Calculated properties

BaSrTi2O6 (BST 50/50) (P4mm, No. 99), +3% equibiaxial strain in (001) by DFT-PBEsol => calculated band gap 1.65 eV; vs observed: Ba0.5Sr0.5TiO3 (alloy, Pm-3m): optical gap = 3.96 eV (film)
HfTi3N2 (Pmn21, No. 31), +2.4% equibiaxial strain in (001) by DFT (r2SCAN) => calculated band gap 0.00 eV
NaH (Fm-3m), -1% biaxial strain in the (001) plane by DFT-PBEsol => calculated band gap 3.61 eV
HfTiZr2O8 (I-42m, No. 121), +1.5% equibiaxial strain in (110) by GW (G0W0@PBE) => calculated band gap 5.28 eV